{"formula": "calcite-type AlBO3", "sg": "R-3c", "xc": "HSE06", "electron complexity factor (HSE06)": 2, "effective mass m* of electrons along the axis of smallest mass from the HSE06 hybrid functional [mₑ]": 0.93, "HSE06 electron effective mass along the heaviest direction [mₑ]": 0.99, "smallest HSE06 direct gap between the first and second conduction bands near the band edge [eV]": 0.80, "assured N_v*K* for electrons (HSE06)": 2, "assured DOS mass m_d* for electrons from HSE06 [mₑ]": 1.48}
{"formula": "rhombohedral CaHfN2", "sg": "R-3m, no. 166", "xc": "HSE06", "computed band gap E_g [eV]": 1.5}
{"formula": "orthorhombic Sm3Ni6Sb5", "sg": "Pmmn, no. 59", "xc": "r2SCAN", "ρ [g/cm³]": 8.77, "energy relative to the most stable decomposition products [meV per atom]": 8, "DOS at E_F [per eV per atom]": 0.53}
{"formula": "monoclinic Ni7Rh3", "sg": "C2/m, no. 12", "xc": "r2SCAN", "largest atom-resolved magnetic moment [Bohr magnetons]": 0.97, "saturation magnetisation μ_0M_s [T]": 0.87, "absolute spin polarisation at the Fermi level [%]": 65, "min(E_non-FM) − E_FM [meV per magnetic atom]": 84}
{"formula": "orthorhombic Tb2Ni2Zn", "sg": "Immm, no. 71", "case": "H_i center", "xc": "r2SCAN", "remark": "4f moments left out", "interstitial hydrogen binding energy [eV]": 0.35, "effective volume of one added hydrogen atom [Å^3]": 3.3, "difference in total cell magnetic moment (with minus without one interstitial H atom) [Bohr magnetons]": 0.00}
{"formula": "Rh3Te8", "sg": "R-3", "case": "(10-11) surface", "xc": "BEEF-vdW, on RPBE's structures", "BEEF-vdW hydrogen adsorption energy E_ads [eV]": -0.12, "BEEF-vdW sulfur adsorption energy E_ads [eV]": -0.15, "BEEF-vdW adsorption energy of H relative to that of S [eV]": 0.03}
{"formula": "tetragonal Sr5Pb3", "sg": "I4/mcm, no. 140", "xc": "r2SCAN", "E_f [eV atom⁻¹]": -0.7}
{"formula": "double perovskite cesium sodium yttrium chloride", "xc": "G₀W₀@r2SCAN", "computed E_g^G₀W₀ [eV]": 8.45}
{"formula": "monoclinic ZrTi5N4", "sg": "C2/m, no. 12", "case": "(11-2)-oriented surface", "xc": "r2SCAN", "surface energy [J/m^2]": 1.7}
{"formula": "monoclinic KCuPdSe5", "sg": "P2_1/m, no. 11", "xc": "HSE06", "computed band gap E_g [eV]": 1.8}
{"formula": "zinc-blende InSb", "sg": "F-43m", "case": "(110) surface", "xc": "r2SCAN", "ionization potential [eV]": 4.7, "experimental value": "ionisation energy 4.77 eV (single crystal, (110) face, 300 K, p-type, 5e14 cm-3, photoelectric emission)"}
{"formula": "orthorhombic K3Tl3Bi2", "sg": "Cmcm, no. 63", "xc": "r2SCAN+rVV10", "E_f [eV atom⁻¹]": -0.3}
{"formula": "orthorhombic LaYO3", "sg": "Pnma", "case": "(100) surface", "xc": "r2SCAN+rVV10", "remark": "about 0.3 eV more on a face of like energy", "electron affinity (semilocal DFT) [eV]": 0.81, "semilocal IP [eV]": 5.79}
{"formula": "monoclinic Hg8Cd7PdO16", "sg": "C2/m, no. 12", "case": "(010)-oriented surface", "xc": "r2SCAN", "surface energy [J/m^2]": 0.6}
{"formula": "wurtz-stannite AgCd2GaS4", "xc": "HSE06+D3", "magnetization M [μB/atom]": 0.0}
{"formula": "monoclinic Mg7Si8O22(O2)", "sg": "C2/m, no. 12", "case": "(010)-oriented surface", "xc": "r2SCAN", "surface energy [J/m^2]": 1.1}
{"formula": "Sr3Ir", "sg": "P-31m", "xc": "r2SCAN+rVV10", "volume [A^3/atom]": 42}
{"formula": "C40 NbSi2", "sg": "P6422", "case": "(10-11) surface", "xc": "r2SCAN", "surface energy [J/m^2]": 1.9}
{"formula": "hexagonal NaScS2", "sg": "P6_3/mmc, no. 194", "case": "(0001)-oriented surface", "xc": "r2SCAN", "ionization potential [eV]": 2.7}
{"formula": "rhombohedral Ca2Ir3O8", "sg": "R-3m, no. 166", "xc": "r2SCAN", "crystal elongation from the Wulff construction": 1, "flatness of the crystal's equilibrium form": 1.51, "area-averaged γ of the equilibrium crystal shape (ECS) [J/m^2]": 1.204, "nanoparticle formation energy (size 5 nm) [eV atom⁻¹]": -1.498, "particle sphericity from the Wulff construction": 0.92}
{"formula": "rock-salt SrO", "sg": "Fm-3m", "xc": "the study of doping limits (r2SCAN, against HSE06's band edges)", "n-type doping limit (E_CBM − E_F) [eV]": -0.354, "lowest Fermi level attainable by p-type doping, referenced to the VBM [eV]": 0.19}
{"formula": "TlY3O6", "sg": "R-3", "xc": "HSE06", "computed minimum vertical gap between the valence and conduction bands [eV]": 3.87, "ρ [g/cm³]": 6.34, "energy relative to the most stable decomposition products [meV per atom]": 27}
{"formula": "tetragonal CeAl4", "sg": "I4/mmm, no. 139", "xc": "r2SCAN", "bulk modulus K [GPa]": 79}
{"formula": "orthorhombic MnFe3Al2", "sg": "Cmmm, no. 65", "xc": "r2SCAN", "E_f [eV atom⁻¹]": -0.2}